Computed values

Q: What does r²SCAN give for In3GaSn3 in P-1?
A: The electrons per atom (filled shells, In 5s) is 1.3, the band centre from the Fermi level (filled shells, In 5s) is -4.84 eV, the electrons per atom (filled shells, In 5p) is 1.7, the band centre from the Fermi level (filled shells, In 5p) is -3.62 eV, the electrons per atom (filled shells, Ga 4s) is 1.3 and the band centre from the Fermi level (filled shells, Ga 4s) is -5.54 eV.

Task: estimate the r²SCAN result for Pd5InSi in P4/mmm.
Answer: elastic constant (C11) 225 GPa, elastic constant (C12) 154 GPa, elastic constant (C13) 129 GPa, elastic constant (C33) 238 GPa, elastic constant (C44) 60.5 GPa and elastic constant (C66) 93.3 GPa

Q: What does r²SCAN give for CaSb2O4 in P4_2/mbc?
A: The hole mass (in the ab plane) is 2.0 m_e and the hole mass (along c) is 1.5 m_e.

Q: What does r²SCAN give for AgAuCd2 in Fm-3m?
A: The nearest neighbours (Ag–Cd) is 2.90 Å and the nearest neighbours (Au–Cd) is 2.90 Å.